Calculated properties

crystal; symmetry; system; method; remark; result; experimental value
Cu2NiSiS4; Fmm2; -; DFT-HSE06; -; "largest atomic moment 1.56 μB; magnetisation 0.00 T; lead of parallel spins over the best other order -9 meV per magnetic atom"; -
rhombohedral WSeS (tungsten sulfide selenide); R3m, no. 160; -; vdW-DF3-opt2; -; "density 8.54 g/cm³; energy above competing phases 8 meV/atom"; -
tetragonal In2MgGeSb4; I-42m, no. 121; -; r2SCAN+rVV10; -; "mean surface energy of the equilibrium shape 0.61 J/m²; share of the equilibrium shape on its main form of face 39 %; flatness of the equilibrium shape 1.01; elongation of the equilibrium shape 1; sphericity of the equilibrium shape 0.96; formation energy of a 5 nm particle 0.003 eV per atom"; -
NaLa2Zr2Ta3S10; Cm; -; DFT-HSE06; -; calculated band gap 0.69 eV; -
tetragonal SnPt2U2; P42/mnm, no. 136; -; DFT-r2SCAN; -; volume 22.6 Å³ per atom; -
hexagonal Pt3Ti2Lu3; P63/mcm, no. 193; nonmagnetic calculation; DFT-r2SCAN; -; energy of formation -1.02 eV per atom; -
tetragonal In4KAs3Se2; P-4m2, no. 115; -; r2SCAN+rVV10; -; "shear modulus 17 GPa; Young's modulus 44 GPa"; -
rhombohedral Zn5Ge4Ta2O18; R-3, no. 148; -; r2SCANh; -; volume 10.3 Å³ per atom; -
trigonal Al2CuTh2Si3; P3m1, no. 156; -; DFT-r2SCAN; -; calculated band gap 0.00 eV; -
hexagonal Th2InLa3N4; P63/mmc, no. 194; -; DFT-r2SCAN; -; "largest atomic moment 0.12 μB; magnetisation 0.06 T; size of the spin polarisation at Fermi level 20 %"; -
orthorhombic Sn2PdCdO6; Cmmm, no. 65; -; r2SCAN+rVV10; -; "density 7.39 g/cm³; energy above competing phases 13 meV/atom; cohesive energy 4.53 eV/atom"; -
GeSi; P-3m1; (0001) surface; DFT-r2SCAN; -; surface energy 1.30 J/m²; -
monoclinic MgV2O8H4; C2, no. 5; -; DFT-HSE06; -; calculated band gap 4.01 eV; -
tetragonal Cu2LaSr2O7; I4/mmm, no. 139; neutral oxygen vacancy defect (v_O), O-rich limit; DFT-r2SCAN; -; defect formation energy 0.28 eV; -
tetragonal Zn4TeSeS2; I-4, no. 82; -; DFT-r2SCAN; -; bulk modulus 66 GPa; -
Ti3N2; Cmcm; dilute Cu solute; DFT-r2SCAN; -; "heat of solution of Cu 1.89 eV; heat of solution of Cu at saturation 1.91 eV; change of volume by one atom of Cu -1.2 Å³; excess of the heat at saturation over that from the element 0.02 eV"; -
cubic MgPo (magnesium polonide); F-43m, no. 216; (110) facet; band alignment in G0W0 (on r2SCAN's bands); -; "ionisation energy by G0W0 6.60 eV; electron affinity by G0W0 at the most stable face 4.05 eV"; -
CsCl-type GaIr; Pm-3m, no. 221; -; DFT-r2SCAN; -; net moment 0.00 μB per atom; -
MgB; R-3m; (10-10) surface, another cut; DFT-r2SCAN; -; work function 3.53 eV; -
rhombohedral Zr2Hf2Y3CsN8; R-3m, no. 166; -; r2SCAN+rVV10; -; "shear modulus 107 GPa; Young's modulus 266 GPa"; -
tetragonal Zr8O8TeSe3S4; P4mm, no. 99; hydrogen at an interstitial site (H_i); the study of a defect (r2SCAN+rVV10, against HSE06's band edges); -; defect's formation energy in mid-gap, under the growth that favours it 1.03 eV; -
orthorhombic Ce4BaO6; Cmcm, no. 63; -; DFT-r2SCAN; -; volume 17.0 Å³ per atom; -
cubic Sn6HgAs2; Fd-3m, no. 227; -; DFT-HSE06; -; "calculated least direct gap 1.05 eV; calculated band gap with spin-orbit coupling 0.88 eV"; -
Sb16Se21S3; P-1; (-112) surface; r2SCAN+rVV10; -; surface energy 0.28 J/m²; -
Ga8BiAs7; F-43m; -; r2SCAN+rVV10; -; energy of formation -0.35 eV per atom; -
hexagonal MoO3 (molybdic oxide); P63cm, no. 185; (10-10) facet; DFT-r2SCAN; -; ionization potential 8.52 eV; MoO3 (Pnma): ionisation energy = 9.5 eV
monoclinic Hg2Ag3Sc; P21/m, no. 11; (100) facet; DFT-r2SCAN; -; surface energy 0.88 J/m²; -
tetragonal Mg8La; I4/mmm, no. 139; (301) facet; DFT-r2SCAN; -; surface energy 0.73 J/m²; -
monoclinic Hf2Pb3O10; P21/c, no. 14; -; DFT-HSE06; -; calculated band gap 1.11 eV; -
orthorhombic Lu2CaO4; Pnma, no. 62; -; DFT-r2SCAN; -; energy of formation -3.65 eV per atom; -
triclinic Zr3Hf4BiO16; P1, no. 1; (001) facet; DFT-r2SCAN; may be polar; surface energy 1.36 J/m²; -
Zr2NiRuSi2; Pmc21; (001) surface, no spin; DFT-r2SCAN; -; surface energy 2.29 J/m²; -